DFT results

formula & space group & case & theory & remark & result & experiment \\
\hline
α-Zn$_2$V$_2$O$_7$ & - & - & DFT (PBEsol) & doubtful & hole eff. mass (directional harmonic avg.) 2.064 m₀ & - \\
Pb$_5$ZnS$_2$Te$_4$ & Cm, #8 & - & DFT (PBEsol) & doubtful & hole eff. mass (directional harmonic avg.) 0.536 m₀ & - \\
As$_2$S$_2$Se & R$\bar{3}$m, #166 & - & DFT (r2SCAN) & - & hole eff. mass (directional harmonic avg.) 0.548 m₀ & - \\
NaYCo$_4$O$_8$ (sodium yttrium cobalt oxide) & F$\bar{4}$3m, #216 & -3% biaxial (001) strain at constant perpendicular cell length & DFT (r2SCAN) & doubtful & hole eff. mass (directional harmonic avg.) 5.386 m₀; energy difference ΔE with respect to the unstrained lattice 24.32 meV per atom & - \\
CaAt$_2$ & P$\bar{3}$m1, #164 & (0001) in-plane biaxial strain of +1% & rev-vdW-DF2 & - & hole eff. mass (directional harmonic avg.) 0.489 m₀; energy difference ΔE with respect to the unstrained lattice 0.780 meV per atom; mean in-plane stress σ$_∥$ (positive = tensile) 0.300 GPa & - \\
beta-SnSe & - & -1% strain applied along the [001] axis & mBJ & doubtful & hole eff. mass (directional harmonic avg.) 0.114 m₀ & unstrained SnSe (orthorhombic, distorted NaCl, Pnma): hole mass 0.15 m_e \\
tetragonal scheelite BiVO$_4$ & - & -1% strain applied along the [001] axis & DFT (r2SCAN) & - & hole eff. mass (directional harmonic avg.) 1.144 m₀; energy difference ΔE with respect to the unstrained lattice 0.508 meV per atom; axial stress under uniaxial loading (tensile positive) -1.282 GPa & - \\
ZnCN$_2$ & P6$_3$/mmc, #194 & - & DFT-LDA & doubtful & hole eff. mass (directional harmonic avg.) 1.269 m₀ & - \\